First-principles data

At the PET-OMat-S (machine-learned potential) level, a neutral Ti vacancy in TiMoPd6 (Pmm2) (32-atom cell, from the pure elements) shows an energy of formation of 3.46 eV.
At the r²SCAN+D4 level, a neutral fluorine vacancy defect (Vac_F) in KTe₃O₆F (R3̄, rhombohedral) (44-atom supercell, referenced to the pure elements) (remark: doubtful: it includes the strain energy of another functional's geometry) shows an energy of formation of 4.66 eV.
According to r2SCAN meta-GGA, a neutral carbon vacancy defect (Vac_C) (site 1 of 2) in TiTaC (R3m, rhombohedral) (24-atom supercell, referenced to the pure elements) has an energy of formation of 2.77 eV.
At the r2SCAN meta-GGA level, a neutral indium vacancy defect (Vac_In) (site 4 of 5) in In₅Ga₃As₃Sb₅ (Cm, monoclinic) (32-atom supercell, referenced to the pure elements) (remark: doubtful) shows an energy of formation of 2.43 eV.
At the PBEsol+D3 level, a neutral oxygen vacancy defect (Vac_O) (site 3 of 4) in CSiO₄ (P2₁, monoclinic) (24-atom supercell, referenced to the pure elements) (remark: doubtful: it includes the strain energy of another functional's geometry) shows an energy of formation of 4.99 eV.
According to MACE-MPA-0+D3(BJ) (machine-learned potential), a neutral O vacancy (site 2 of 4) in Mg3Zn4O7 (C2) (28-atom cell, from the pure elements) has an energy of formation of 4.81 eV.
According to r2SCAN meta-GGA, a neutral niobium vacancy defect (Vac_Nb) in half-Heusler NbIrGe (24-atom supercell, referenced to the pure elements) has an energy of formation of 4.74 eV.
According to MACE-MPA-0 (machine-learned potential), a neutral Zn vacancy in YNiCuZn (R3m) (32-atom cell, from the pure elements) has an energy of formation of 1.75 eV.
At the SevenNet-0 (machine-learned potential) level, a neutral phosphorus vacancy defect (Vac_P) in CaRuFeP₂ (I4̄m2, tetragonal) (25-atom supercell, referenced to the pure elements) shows an energy of formation of 2.85 eV.
At the r2SCAN meta-GGA level, a neutral carbon vacancy defect (Vac_C) (site 3 of 4) in Hf₅TiC₆ (P4/mmm, tetragonal) (48-atom supercell, referenced to the pure elements) shows an energy of formation of 1.05 eV.
At the GGA-PBEsol level, a neutral carbon vacancy defect (Vac_C) (next to 4 Nb and 2 Ta) in TiNb₂TaC₄ (P4/mmm, tetragonal) (32-atom supercell, referenced to the pure elements) (remark: doubtful) shows an energy of formation of 0.22 eV.
At the HSE06 hybrid DFT level, neutral iron on the rhodium site (Fe_Rh) in Nb₆FeRh (Pm3̄, cubic) (32-atom supercell, referenced to the pure elements) (remark: doubtful: it includes the strain energy of another functional's geometry) shows an energy of formation of 2.99 eV.
According to DFT-LDA, a neutral selenium vacancy defect (Vac_Se) in Cd₅Se₄Te (I4̄, tetragonal) (30-atom supercell, referenced to the pure elements) (remark: doubtful: it includes the strain energy of another functional's geometry) has an energy of formation of 3.09 eV.
According to r²SCAN+rVV10, a neutral P vacancy (site 2 of 4) in Ga7P4As2Sb (Cm) (42-atom cell, from the pure elements) (remark: doubtful: it includes the strain energy of another functional's geometry) has an energy of formation of 2.38 eV.
According to HSE06 hybrid DFT, neutral interstitial oxygen (Oᵢ) in InAlP₂ (Pmm2, orthorhombic) (24-atom supercell, referenced to the pure elements) (remark: doubtful: it includes the strain energy of another functional's geometry) has an energy of formation of -2.11 eV.
At the r2SCAN meta-GGA level, a neutral Te-on-Zn antisite (next to 2 S and 2 Te) in Zn3STe2 (C222) (24-atom cell, from the pure elements) shows an energy of formation of 2.39 eV.
According to r2SCAN meta-GGA, a neutral silver vacancy defect (Vac_Ag) (site 2 of 4) in Ag₇Cu (P4/mmm, tetragonal) (32-atom supercell, Cu-rich conditions) has an energy of formation of 0.85 eV.
According to GGA-PBEsol, neutral interstitial sulfur (Sᵢ) in rubidium hydrosulfide (Cmcm, orthorhombic) (24-atom supercell, referenced to the pure elements) has an energy of formation of 0.31 eV.
At the DFT-LDA level, neutral interstitial boron (Bᵢ) in TiWB₂ (Pmc2₁, orthorhombic) (32-atom supercell, referenced to the pure elements) (remark: doubtful: it includes the strain energy of another functional's geometry) shows an energy of formation of 3.23 eV.
According to r2SCAN meta-GGA, a neutral tin vacancy defect (Vac_Sn) (site 1 of 2) in Ag₁₂InSn₃ (P4/mmm, tetragonal) (32-atom supercell, referenced to the pure elements) (remark: doubtful) has an energy of formation of 0.50 eV.
At the SevenNet-l3i5 (machine-learned potential) level, a neutral cobalt vacancy defect (Vac_Co) in NbRuCoNi (Pmmm, orthorhombic) (32-atom supercell, referenced to the pure elements) shows an energy of formation of 1.24 eV.
According to rMS-RPBEl, neutral aluminum on the manganese site (Al_Mn) in MnFe₂Al (F4̄3m, cubic) (32-atom supercell, referenced to the pure elements) (remark: doubtful: it includes the strain energy of another functional's geometry) has an energy of formation of -5.46 eV.
According to HSE06 hybrid DFT, a neutral sulfur vacancy defect (Vac_S) (site 1 of 2) in Sc₄AsS₃ (I4/mmm, tetragonal) (32-atom supercell, referenced to the pure elements) (remark: doubtful: it includes the strain energy of another functional's geometry) has an energy of formation of 4.23 eV.
According to PET-MAD-S 1.6 (machine-learned potential), a neutral Hg vacancy (site 4 of 7) in CdHg7S3Te5 (P1) (32-atom cell, from the pure elements) has an energy of formation of 1.42 eV.
According to BLYP, neutral interstitial hafnium (Hfᵢ) in HfPd₉Bi₂ (P4/mmm, tetragonal) (24-atom supercell, referenced to the pure elements) (remark: doubtful: it includes the strain energy of another functional's geometry) has an energy of formation of 7.86 eV.
At the MS0 level, a neutral plutonium vacancy defect (Vac_Pu) in plutonium(III) oxysulfide (P3̄m1, trigonal) (30-atom supercell, referenced to the pure elements) (remark: doubtful: it includes the strain energy of another functional's geometry) shows an energy of formation of 3.94 eV.
According to PET-OMat-S (machine-learned potential), neutral cobalt on the zirconium site (Co_Zr) in Hf₃ZrCo₄ (R3̄m, rhombohedral) (32-atom supercell, referenced to the pure elements) has an energy of formation of 1.13 eV.
According to GGA-PBEsol, neutral platinum on the palladium site (Pt_Pd) in Sc₄Pt₂PdAg (R3̄m, rhombohedral) (32-atom supercell, referenced to the pure elements) has an energy of formation of -0.59 eV.
At the HSE06 hybrid DFT level, a neutral magnesium vacancy defect (Vac_Mg) in MgZrPd (P31m, trigonal) (27-atom supercell, referenced to the pure elements) (remark: doubtful: it includes the strain energy of another functional's geometry) shows an energy of formation of 0.15 eV.
At the r2SCAN meta-GGA level, a neutral La vacancy (site 4 of 4) in MgLa9Sn2 (P4/mmm) (24-atom cell, from the pure elements) shows an energy of formation of 1.22 eV.
At the SCAN+rVV10 level, a neutral Ga vacancy (site 1 of 2) in Ba2Ga3Si (Fmmm) (24-atom cell, from the pure elements) (remark: doubtful: it includes the strain energy of another functional's geometry) shows an energy of formation of 1.98 eV.
According to N12, a neutral Nb-on-Ta antisite (site 2 of 2) in TaNb2P3 (Cm) (48-atom cell, from the pure elements) (remark: doubtful: it includes the strain energy of another functional's geometry) has an energy of formation of -0.18 eV.